Relaxed structures from a DFT study of an N vacancy near the interface of SiO2 on GaN(1-100)

They can include metastable forms and reference structures, such as a clean host or a free molecule. Learned potentials proposed many of the starting structures, and made any amorphous part.

A reaction's end (Ga80H6N79O70Si35, charge +1), relaxed in r2SCAN:
270
Lattice="12.7344 0 0 0 10.3688 0 -0.7418 0.9081 25.2844" pbc="T T T"
N 10.869 4.669 0.399
N 4.545 4.834 0.55
Ga 10.899 2.698 0.569
Ga 1.397 2.764 0.643
N 1.378 4.718 0.636
Ga 10.919 7.898 0.609
Ga 1.383 8.012 0.629
N 10.85 9.855 0.612
N 1.471 9.998 0.587
N 7.681 4.591 0.665
Ga 7.737 8.002 0.65
Ga 4.584 2.874 0.754
Ga 4.543 8.057 0.791
N 4.619 10.006 0.798
Ga 7.728 2.681 0.909
N 7.696 9.975 0.863
Ga 12.467 5.393 1.44
Ga 12.517 0.208 1.464
N 12.509 2.157 1.543
Ga 9.313 5.339 1.514
N 2.978 2.217 1.647
Ga 6.144 5.414 1.601
Ga 2.956 5.455 1.553
N 9.331 7.286 1.597
N 12.525 7.343 1.57
N 6.157 7.358 1.648
Ga 9.346 0.185 1.689
Ga 2.989 0.268 1.67
N 9.398 2.129 1.696
N 2.922 7.395 1.662
Ga 6.148 0.253 1.802
N 6.104 2.191 1.79
N 12.503 4.758 3.32
N 12.53 9.945 3.347
Ga 12.513 2.796 3.38
N 9.342 4.749 3.386
N 2.974 4.788 3.398
N 6.147 4.784 3.448
Ga 9.348 7.946 3.429
Ga 12.522 7.981 3.397
Ga 2.97 2.834 3.466
Ga 9.372 2.798 3.487
Ga 2.946 8.003 3.482
Ga 6.164 7.981 3.485
N 9.353 9.904 3.494
N 2.974 9.961 3.477
Ga 6.15 2.835 3.564
N 6.154 9.93 3.577
Ga 1.356 0.226 4.336
Ga 10.964 0.199 4.344
N 1.361 2.181 4.346
Ga 1.353 5.405 4.298
Ga 7.764 5.4 4.348
Ga 10.942 5.394 4.307
Ga 4.549 0.229 4.427
Ga 7.774 0.207 4.419
N 4.542 2.182 4.424
N 7.774 2.166 4.415
N 10.963 2.155 4.38
Ga 4.551 5.423 4.36
N 7.763 7.344 4.391
N 10.95 7.342 4.361
N 1.354 7.356 4.381
N 4.55 7.367 4.396
Ga 1.374 2.814 6.178
Ga 4.567 2.822 6.236
Ga 7.774 2.81 6.234
Ga 10.948 2.807 6.199
N 1.376 4.769 6.156
N 4.577 4.774 6.203
N 7.768 4.763 6.196
N 10.942 4.762 6.165
Ga 1.38 7.996 6.208
Ga 4.567 7.999 6.23
Ga 7.766 7.989 6.222
Ga 10.957 7.986 6.194
N 4.564 9.948 6.249
N 7.769 9.94 6.248
N 10.957 9.94 6.194
N 1.379 9.951 6.183
N -0.205 2.17 7.123
N 2.963 2.174 7.11
N 6.174 2.175 7.141
Ga -0.208 5.403 7.097
Ga 2.97 5.412 7.086
Ga 6.179 5.407 7.117
Ga 9.362 5.399 7.109
N 9.371 7.351 7.13
Ga -0.197 10.585 7.113
Ga 2.962 10.591 7.121
Ga 6.166 10.588 7.137
Ga 9.371 10.585 7.122
N 9.365 2.17 7.154
N -0.194 7.354 7.157
N 2.969 7.364 7.155
N 6.165 7.358 7.151
Ga -0.206 2.814 8.94
Ga 2.985 2.816 8.924
N 2.989 4.771 8.922
Ga 6.187 2.822 8.963
Ga 9.357 2.811 8.985
N -0.205 4.771 8.952
N 6.198 4.775 8.967
N 9.365 4.76 8.96
Ga -0.17 7.996 8.991
Ga 2.992 8.011 8.994
Ga 6.171 7.997 8.984
Ga 9.379 8.001 8.95
N -0.19 9.944 8.955
N 6.17 9.947 8.971
N 2.978 9.954 8.96
N 9.366 9.954 8.967
N 1.39 2.156 9.825
N 4.584 2.171 9.84
Ga 1.405 5.434 9.825
Ga 4.583 5.422 9.836
N 7.762 2.191 9.937
N 10.952 2.179 9.914
Ga 7.793 5.387 9.909
Ga 10.938 5.399 9.888
N 7.794 7.342 9.864
N 4.57 7.373 9.948
N 10.964 7.35 9.905
Ga 1.397 10.562 9.884
Ga 4.57 10.582 9.877
Ga 7.759 10.603 9.861
Ga 10.962 10.587 9.864
N 1.428 7.377 9.978
Ga 4.578 2.831 11.635
Ga 1.419 2.856 11.591
N 1.423 4.82 11.644
N 4.593 4.792 11.647
Ga 7.82 8.009 11.647
Ga 10.965 2.841 11.737
Ga 11.043 7.967 11.732
N 1.391 9.906 11.729
N 10.979 9.926 11.699
N 4.55 9.952 11.705
N 7.758 9.954 11.679
Ga 7.742 2.818 11.79
N 7.826 4.765 11.784
N 10.921 4.795 11.759
Ga 4.591 8.017 11.799
Ga 1.365 7.959 11.884
N 2.974 2.212 12.504
N 9.374 2.129 12.625
N -0.133 2.163 12.583
Ga -0.163 5.427 12.579
Ga 3.023 5.425 12.613
Ga 6.175 5.36 12.625
N 6.275 7.319 12.595
Ga 6.151 10.536 12.646
Ga -0.182 10.572 12.602
Ga 9.357 10.562 12.578
N 6.117 2.13 12.699
N 9.418 7.404 12.693
Ga 2.978 10.591 12.695
Ga 9.373 5.413 12.813
N 3.094 7.392 13.051
H 9.403 2.401 13.611
Si 2.935 2.881 14.137
O -0.144 4.431 14.137
O 2.951 4.47 14.123
Si 0.072 2.839 14.193
O 6.039 4.404 14.166
Si 6.351 7.95 14.239
O 6.096 9.526 14.174
O -0.263 9.601 14.206
O 9.3 9.754 14.203
H 2.867 10.251 14.174
Si 5.796 2.832 14.306
Si 9.234 8.156 14.28
H 0.161 7.162 14.499
O 9.441 5.1 14.623
O 1.528 2.369 14.761
O 4.307 2.356 14.801
Si 3.594 7.538 14.847
O 5.157 7.068 14.909
O 7.822 7.611 14.88
O 11.691 2.014 15.027
H 0.396 7.017 15.212
O 10.579 7.784 15.165
Si 11.898 8.664 15.296
O 6.73 2.142 15.394
O 2.611 6.565 15.7
O 3.719 8.916 15.744
Si 9.337 4.734 16.19
Si 11.395 2.363 16.577
O 10.372 3.568 16.593
O 7.905 4.109 16.577
O -0.232 8.716 16.732
Si 7.29 2.644 16.822
O 8.259 1.397 17.111
O 10.818 1.053 17.329
O 0.038 2.835 17.265
O 9.642 5.904 17.274
Si 2.472 6.401 17.326
Si 3.666 9.114 17.375
O 2.408 10.133 17.544
O 0.884 6.54 17.673
O 3.07 5.035 17.918
O 6.273 2.846 18.038
O 3.274 7.647 17.956
Si 9.399 0.952 18.127
Si -0.043 7.8 18.095
O 4.931 9.553 18.309
O 11.283 7.355 18.642
O 9.226 9.807 18.599
Si 0.306 2.598 18.844
Si 9.953 6.445 18.765
Si 1.552 10.145 18.921
O 0.616 1.043 19.057
O 0.669 8.8 19.104
O 4.013 2.872 19.166
Si 2.968 4.084 19.241
O 8.724 7.365 19.243
O 1.486 3.524 19.331
O 9.324 2.001 19.356
Si 5.576 2.593 19.464
O 11.74 2.996 19.682
Si 8.595 8.879 19.771
Si 5.581 9.863 19.811
O 5.794 1.081 19.927
O 7.031 9.177 19.95
O 10.273 5.402 19.962
O 2.641 10.091 20.08
Si 10.506 2.29 20.43
O 3.193 4.842 20.627
O 6.147 3.531 20.657
O 3.231 7.393 20.701
O 11.009 0.854 20.936
Si 3.152 8.958 21.108
O 9.467 9.095 21.128
O 4.731 9.377 21.124
O 8.072 5.235 21.232
O 5.475 6.019 21.152
Si 9.651 4.924 21.388
Si 3.862 6.081 21.375
O 9.933 3.329 21.518
Si 6.538 4.839 21.518
O 12.055 8.886 21.804
Si 10.749 9.861 21.772
O 2.033 8.959 22.251
O 10.316 5.632 22.717
Si 0.55 9.175 22.85
O 3.456 5.962 22.956
O 6.456 4.683 23.138
O 0.316 10.775 23.129
O 10.52 10.388 23.273
O 2.637 0.857 23.801
O 8.214 11.031 23.784
O 8.23 6.489 23.875
O 5.433 11.076 23.86
Si 9.835 6.395 24.081
O 5.608 6.871 24.134
Si 1.101 1.236 24.241
Si 6.823 5.829 24.22
O 0.473 8.324 24.211
Si 9.748 1.008 24.253
O 10.11 2.569 24.339
O 0.781 2.798 24.332
Si 4.009 6.667 24.298
O 10.366 7.874 24.321
H 7.101 8.708 24.431
Si 6.869 1.172 24.506
Si 4.03 1.291 24.468
O 4.059 2.887 24.5
O 3.449 8.143 24.495
O 6.989 2.747 24.615
H 0.662 5.983 24.959

A reaction's end (Ga80H6N79O70Si35, charge +1), relaxed in r2SCAN:
270
Lattice="12.7344 0 0 0 10.3688 0 -0.7418 0.9081 25.2844" pbc="T T T"
N 10.886 4.688 0.429
Ga 10.905 2.714 0.585
N 4.569 4.833 0.619
Ga 10.932 7.92 0.633
Ga 1.393 8.032 0.606
N 10.854 9.873 0.626
N 1.466 10.022 0.592
Ga 1.403 2.786 0.671
N 7.706 4.602 0.698
N 1.393 4.739 0.662
Ga 7.74 8.006 0.673
Ga 4.593 2.877 0.79
Ga 4.549 8.055 0.789
N 4.622 10.008 0.814
Ga 7.733 2.689 0.937
N 7.699 9.974 0.889
Ga 12.52 0.227 1.477
Ga 9.331 5.353 1.543
Ga 12.48 5.414 1.464
N 12.512 2.177 1.565
Ga 6.165 5.42 1.643
Ga 2.966 5.473 1.584
N 9.341 7.301 1.614
N 12.545 7.365 1.579
Ga 9.349 0.199 1.704
Ga 2.987 0.276 1.678
N 9.406 2.143 1.72
N 2.981 2.227 1.673
N 2.923 7.413 1.666
N 6.16 7.363 1.667
Ga 6.15 0.259 1.82
N 6.112 2.198 1.824
N 12.505 4.779 3.346
Ga 12.512 2.817 3.401
N 2.971 4.806 3.429
N 9.346 4.767 3.418
Ga 9.35 7.965 3.445
Ga 12.53 8.002 3.406
N 12.528 9.966 3.362
Ga 9.374 2.816 3.51
Ga 2.968 2.851 3.489
N 6.152 4.797 3.489
Ga 2.945 8.022 3.487
Ga 6.161 7.996 3.498
N 9.353 9.922 3.512
N 2.969 9.979 3.49
Ga 6.15 2.849 3.594
N 6.151 9.944 3.597
Ga 1.352 5.426 4.326
Ga 10.946 5.416 4.333
Ga 1.353 0.248 4.35
Ga 4.544 0.248 4.439
Ga 7.772 0.226 4.433
Ga 10.964 0.221 4.36
N 1.358 2.203 4.372
N 7.777 2.185 4.442
N 10.964 2.177 4.405
Ga 4.547 5.44 4.39
Ga 7.767 5.419 4.38
N 1.356 7.377 4.396
N 4.546 7.385 4.407
N 7.761 7.362 4.403
N 10.956 7.364 4.374
N 4.538 2.201 4.451
Ga 1.364 2.839 6.203
Ga 10.943 2.832 6.223
N 1.364 4.794 6.189
N 4.56 4.798 6.239
N 7.763 4.787 6.231
N 10.939 4.787 6.197
Ga 1.374 8.021 6.22
Ga 4.559 8.021 6.236
Ga 7.754 8.013 6.228
Ga 10.953 8.011 6.205
N 1.37 9.977 6.2
N 10.95 9.965 6.212
Ga 4.557 2.846 6.26
Ga 7.769 2.834 6.258
N 4.552 9.971 6.262
N 7.76 9.964 6.264
N 2.952 2.204 7.141
Ga 2.951 5.435 7.126
Ga 6.167 5.433 7.142
Ga 9.359 5.424 7.141
Ga 12.519 5.432 7.131
N 9.359 7.375 7.127
Ga -0.206 10.611 7.131
Ga 2.953 10.62 7.133
Ga 6.155 10.614 7.145
Ga 9.362 10.614 7.134
N 6.166 2.202 7.162
N 9.361 2.199 7.181
N 12.522 2.197 7.154
N -0.198 7.383 7.175
N 2.963 7.386 7.162
N 6.153 7.384 7.161
Ga 9.35 8.029 8.934
Ga 2.969 2.85 8.954
Ga 9.344 2.847 9.011
Ga -0.221 2.852 8.968
Ga 6.172 2.852 8.982
N -0.221 4.805 8.993
N 2.949 4.803 8.979
N 6.173 4.806 8.996
N 9.36 4.794 9.002
Ga -0.18 8.024 9.007
Ga 2.986 8.038 8.987
Ga 6.152 8.028 8.991
N -0.205 9.975 8.977
N 2.962 9.984 8.969
N 6.151 9.977 8.978
N 9.352 9.985 8.977
N 1.373 2.203 9.861
N 4.57 2.201 9.863
N 10.94 2.223 9.947
Ga 7.774 5.422 9.928
Ga 1.363 5.455 9.909
Ga 4.556 5.453 9.867
N 7.774 7.375 9.864
N 10.929 7.37 9.879
Ga 1.384 10.611 9.889
Ga 4.554 10.611 9.885
Ga 7.74 10.637 9.865
Ga 10.944 10.64 9.87
N 7.748 2.224 9.954
Ga 10.935 5.418 9.95
N 1.436 7.399 9.982
N 4.552 7.404 9.959
Ga 1.383 2.845 11.649
Ga 7.783 8.049 11.646
Ga 10.893 8.08 11.64
Ga 4.565 2.866 11.656
N 4.549 4.826 11.683
N 1.409 9.965 11.719
N 4.533 9.978 11.711
N 7.724 9.992 11.676
N 10.922 9.991 11.7
Ga 10.954 2.818 11.793
Ga 7.723 2.859 11.804
N 7.799 4.804 11.801
N 10.92 4.802 11.84
N 1.325 4.853 11.762
Ga 4.575 8.044 11.81
Ga 1.497 8.066 11.831
H -0.193 7.613 12.031
N 2.97 2.247 12.528
N -0.144 2.065 12.631
Ga 6.146 5.401 12.64
N 6.241 7.357 12.591
Ga 9.307 10.611 12.598
N 6.105 2.169 12.716
N 9.34 2.17 12.66
Ga 2.979 5.42 12.675
N 9.383 7.444 12.686
Ga -0.203 10.443 12.661
Ga 2.978 10.635 12.708
Ga 6.13 10.574 12.654
Ga 9.34 5.448 12.841
Ga -0.231 5.165 12.87
N 3.033 7.387 13.079
H 9.353 2.443 13.646
H 12.25 6.65 13.819
O -0.205 9.129 14.03
Si 2.927 2.867 14.18
O 2.843 4.455 14.18
O 6.002 4.452 14.18
Si 6.311 7.99 14.236
O 6.053 9.565 14.178
O 9.19 9.8 14.199
H 2.86 10.269 14.173
Si 0.08 2.579 14.293
Si 5.798 2.876 14.326
Si 9.174 8.209 14.294
O -0.243 4.144 14.358
O 9.454 5.105 14.627
O 1.58 2.219 14.808
O 4.319 2.384 14.824
Si 12.002 7.857 14.824
O 5.133 7.092 14.896
Si 3.562 7.524 14.9
O 7.767 7.628 14.867
O 11.781 1.627 15.093
O 10.442 7.764 15.182
O 6.755 2.222 15.41
O 3.666 8.958 15.685
O 2.754 6.518 15.876
O 0.033 7.286 16.073
Si 9.417 4.662 16.18
O 10.335 3.344 16.354
Si 11.353 2.144 16.574
O 7.95 4.167 16.624
Si 7.289 2.72 16.855
O 8.207 1.452 17.181
O -0.043 2.689 17.279
O 9.873 5.731 17.312
Si 3.901 9.201 17.296
O 10.74 0.923 17.417
Si 2.79 6.45 17.525
Si 0.096 7.609 17.669
O 0.382 9.202 17.684
O 2.79 10.325 17.66
O 3.665 7.737 17.962
O 5.293 9.661 18.004
O 6.254 2.953 18.053
O 3.45 5.111 18.136
O 1.299 6.634 18.134
Si 9.328 1.008 18.215
O 11.491 7.333 18.489
Si 1.461 10.045 18.539
Si 10.145 6.463 18.731
Si 0.41 2.547 18.826
O 9.002 9.94 18.789
O 0.86 1.033 19.118
O 1.604 3.557 19.052
O 8.892 7.404 19.137
O 9.415 2.184 19.325
O 4.103 2.777 19.345
Si 3.095 4.032 19.313
Si 5.696 2.549 19.509
Si 5.64 9.844 19.612
O 1.86 9.049 19.714
O 6.05 1.019 19.843
O 11.93 2.941 19.791
Si 8.542 8.816 19.839
O 10.428 5.51 20.018
O 6.93 8.946 20.05
Si 10.589 2.331 20.439
O 4.33 9.559 20.543
O 6.322 3.419 20.73
O 3.146 4.663 20.79
O 10.912 0.83 20.906
O 3.305 7.221 20.875
Si 2.937 8.773 20.865
O 8.155 5.26 21.202
O 5.482 5.841 21.215
O 9.439 9.014 21.193
Si 9.746 4.98 21.393
O 10.053 3.39 21.528
Si 3.881 5.885 21.511
Si 6.656 4.769 21.552
O 12.073 8.934 21.78
Si 10.72 9.847 21.776
O 2.08 9.114 22.179
O 10.35 5.67 22.759
Si 0.588 9.254 22.801
O 3.479 5.798 23.089
O 0.314 10.843 23.113
O 6.633 4.661 23.176
O 10.521 10.402 23.276
O 2.632 0.89 23.83
O 8.214 11.033 23.805
O 8.262 6.565 23.931
O 5.432 11.073 23.874
Si 9.867 6.431 24.115
O 5.625 6.827 24.134
Si 1.095 1.275 24.249
Si 6.88 5.839 24.249
O 0.541 8.396 24.165
Si 9.75 1.018 24.263
O 10.102 2.582 24.357
O 0.78 2.838 24.354
Si 4.032 6.622 24.355
O 10.428 7.899 24.354
Si 6.867 1.164 24.53
Si 4.033 1.301 24.487
O 4.082 2.897 24.533
O 3.465 8.101 24.508
H 7.065 8.717 24.451
O 6.976 2.736 24.657
H 0.681 5.991 24.981

A reaction's end (Ga80H6N79O70Si35, charge +1), relaxed in HSE06:
270
Lattice="12.7344 0 0 0 10.3688 0 -0.7418 0.9081 25.2844" pbc="T T T"
N 10.869 4.664 0.409
Ga 10.896 2.692 0.576
N 1.377 4.715 0.644
N 4.544 4.826 0.56
Ga 10.917 7.894 0.619
Ga 1.382 8.011 0.629
N 10.848 9.852 0.62
N 1.467 9.997 0.595
Ga 1.394 2.761 0.652
N 7.681 4.587 0.674
Ga 7.733 7.998 0.662
Ga 4.582 2.866 0.762
Ga 4.542 8.048 0.794
N 4.615 9.999 0.806
Ga 7.725 2.674 0.91
N 7.692 9.972 0.873
Ga 12.466 5.39 1.447
Ga 12.514 0.206 1.47
N 12.506 2.155 1.549
Ga 9.313 5.335 1.519
Ga 6.143 5.41 1.606
Ga 2.954 5.451 1.558
N 9.329 7.282 1.603
N 12.526 7.341 1.574
Ga 9.343 0.182 1.692
Ga 2.986 0.264 1.673
N 9.394 2.127 1.7
N 2.976 2.213 1.653
N 2.918 7.392 1.664
N 6.153 7.353 1.655
Ga 6.144 0.25 1.806
N 6.102 2.188 1.795
N 12.502 4.756 3.326
Ga 12.511 2.793 3.385
N 9.341 4.747 3.391
N 2.973 4.785 3.402
Ga 9.347 7.944 3.433
Ga 12.522 7.978 3.401
N 12.528 9.943 3.352
Ga 2.968 2.831 3.47
Ga 9.369 2.795 3.49
N 6.147 4.781 3.452
Ga 2.945 8 3.483
Ga 6.161 7.977 3.489
N 9.351 9.902 3.497
N 2.971 9.958 3.479
Ga 6.148 2.832 3.567
N 6.152 9.927 3.58
Ga 1.355 0.223 4.338
Ga 10.962 0.196 4.347
N 1.359 2.179 4.349
Ga 1.353 5.402 4.301
Ga 10.941 5.391 4.31
Ga 4.547 0.225 4.428
Ga 7.771 0.204 4.42
N 4.541 2.179 4.426
N 7.771 2.163 4.417
N 10.96 2.153 4.381
Ga 4.55 5.419 4.363
Ga 7.762 5.397 4.351
N 7.761 7.341 4.393
N 10.95 7.34 4.362
N 1.353 7.353 4.382
N 4.548 7.364 4.398
Ga 1.373 2.811 6.18
Ga 4.566 2.819 6.237
Ga 7.772 2.807 6.235
Ga 10.947 2.804 6.2
N 1.375 4.767 6.159
N 4.577 4.772 6.204
N 7.767 4.761 6.197
N 10.942 4.76 6.168
Ga 1.38 7.993 6.209
Ga 4.566 7.996 6.23
Ga 7.765 7.986 6.222
Ga 10.956 7.983 6.194
N 1.379 9.949 6.185
N 4.562 9.946 6.25
N 7.767 9.938 6.249
N 10.956 9.938 6.195
N -0.206 2.168 7.122
N 2.962 2.172 7.111
N 6.173 2.173 7.141
Ga -0.208 5.4 7.096
Ga 2.969 5.409 7.086
Ga 6.178 5.404 7.117
Ga 9.361 5.396 7.11
N 9.369 7.349 7.128
N 6.163 7.356 7.149
Ga -0.198 10.583 7.112
Ga 2.961 10.588 7.121
Ga 6.165 10.585 7.136
Ga 9.37 10.582 7.121
N 9.364 2.168 7.153
N -0.195 7.352 7.155
N 2.969 7.362 7.154
Ga -0.206 2.813 8.938
Ga 2.985 2.813 8.924
N 2.989 4.769 8.921
Ga 9.378 7.998 8.947
Ga 6.186 2.82 8.962
Ga 9.356 2.809 8.983
N -0.205 4.77 8.951
N 6.197 4.774 8.966
N 9.365 4.759 8.96
Ga -0.17 7.993 8.988
Ga 2.992 8.008 8.991
Ga 6.17 7.994 8.982
N -0.19 9.942 8.953
N 6.169 9.945 8.969
N 2.978 9.952 8.959
N 9.366 9.952 8.965
N 1.389 2.155 9.823
N 4.585 2.169 9.841
Ga 1.405 5.432 9.822
Ga 4.583 5.419 9.834
N 7.76 2.189 9.934
N 10.953 2.178 9.909
Ga 7.793 5.384 9.907
Ga 10.939 5.397 9.885
N 7.793 7.34 9.86
N 10.964 7.349 9.9
N 4.57 7.371 9.945
Ga 1.397 10.56 9.881
Ga 4.57 10.58 9.873
Ga 7.758 10.601 9.857
Ga 10.962 10.586 9.859
N 1.428 7.375 9.974
Ga 4.579 2.829 11.636
Ga 1.418 2.854 11.589
N 1.424 4.818 11.639
N 4.593 4.79 11.644
Ga 7.818 8.009 11.642
Ga 10.964 2.839 11.731
Ga 11.037 7.971 11.721
N 1.389 9.903 11.724
N 4.552 9.949 11.701
N 10.981 9.926 11.692
N 7.757 9.953 11.673
Ga 7.741 2.817 11.787
N 7.827 4.763 11.782
N 10.921 4.794 11.756
Ga 4.593 8.014 11.796
Ga 1.371 7.958 11.877
N 2.974 2.209 12.498
N 9.374 2.126 12.616
N -0.135 2.161 12.58
Ga -0.162 5.416 12.57
Ga 3.023 5.419 12.609
Ga 6.174 5.357 12.62
N 6.275 7.317 12.589
Ga 6.151 10.534 12.64
Ga -0.182 10.57 12.598
Ga 9.358 10.559 12.568
N 6.119 2.128 12.7
N 9.417 7.405 12.681
Ga 2.979 10.588 12.686
Ga 9.374 5.416 12.807
N 3.095 7.387 13.043
H 9.404 2.393 13.599
Si 2.933 2.875 14.129
O -0.137 4.429 14.128
O 2.947 4.46 14.114
Si 0.074 2.84 14.188
O 6.028 4.399 14.155
Si 6.353 7.951 14.229
O 6.099 9.523 14.163
O -0.269 9.597 14.198
O 9.303 9.749 14.189
H 2.868 10.244 14.17
Si 5.79 2.831 14.306
Si 9.234 8.155 14.266
H 0.181 7.188 14.478
O 9.441 5.123 14.619
O 1.527 2.365 14.752
O 4.302 2.351 14.791
Si 3.6 7.535 14.838
O 5.161 7.071 14.898
O 7.823 7.616 14.866
O 11.695 2.025 15.029
O 10.58 7.782 15.144
H 0.369 7.016 15.201
Si 11.894 8.659 15.282
O 6.71 2.156 15.412
O 2.625 6.56 15.692
O 3.722 8.909 15.736
Si 9.333 4.752 16.182
Si 11.387 2.382 16.573
O 10.364 3.583 16.572
O 7.898 4.133 16.554
O -0.247 8.707 16.72
Si 7.281 2.677 16.827
O 8.25 1.435 17.128
O 10.804 1.075 17.321
O 0.021 2.857 17.27
O 9.635 5.907 17.28
Si 2.484 6.401 17.316
Si 3.675 9.107 17.366
O 2.417 10.124 17.532
O 0.896 6.546 17.653
O 3.073 5.038 17.918
O 3.287 7.642 17.947
Si 9.394 0.979 18.129
O 6.283 2.903 18.052
Si -0.039 7.794 18.079
O 4.936 9.55 18.298
O 11.298 7.336 18.632
O 9.21 9.836 18.596
Si 0.311 2.597 18.84
Si 9.956 6.453 18.765
Si 1.553 10.141 18.902
O 0.618 1.039 19.023
O 0.666 8.801 19.081
O 4.032 2.898 19.187
Si 2.972 4.094 19.244
O 8.74 7.39 19.237
O 1.503 3.507 19.318
O 9.346 2.018 19.363
Si 5.591 2.611 19.471
O 11.765 2.999 19.701
Si 8.596 8.899 19.767
Si 5.586 9.873 19.794
O 5.812 1.088 19.887
O 7.03 9.178 19.948
O 10.267 5.418 19.969
O 2.632 10.085 20.065
Si 10.522 2.305 20.44
O 3.165 4.865 20.626
O 6.165 3.515 20.684
O 3.253 7.407 20.73
O 11.015 0.872 20.955
Si 3.155 8.975 21.107
O 9.472 9.12 21.118
O 4.728 9.411 21.107
O 8.072 5.239 21.238
O 5.469 5.993 21.163
Si 9.652 4.936 21.393
Si 3.859 6.078 21.39
O 9.945 3.346 21.521
Si 6.545 4.831 21.534
O 12.056 8.902 21.807
Si 10.751 9.875 21.776
O 2.035 8.986 22.246
O 10.309 5.638 22.727
Si 0.553 9.188 22.85
O 3.459 5.949 22.968
O 0.312 10.781 23.14
O 6.477 4.684 23.152
O 10.509 10.387 23.279
O 2.631 0.858 23.816
O 8.209 11.022 23.8
O 8.232 6.497 23.896
O 5.427 11.068 23.873
Si 9.835 6.394 24.095
O 5.607 6.86 24.145
Si 6.829 5.83 24.233
O 0.483 8.334 24.207
Si 9.741 1.002 24.264
Si 1.097 1.237 24.253
O 0.778 2.797 24.343
Si 4.009 6.653 24.309
O 10.373 7.865 24.339
O 10.099 2.56 24.352
H 7.086 8.708 24.435
Si 6.863 1.162 24.516
Si 4.026 1.285 24.48
O 4.057 2.877 24.511
O 3.45 8.126 24.506
O 6.977 2.735 24.621
H 0.661 5.974 24.969
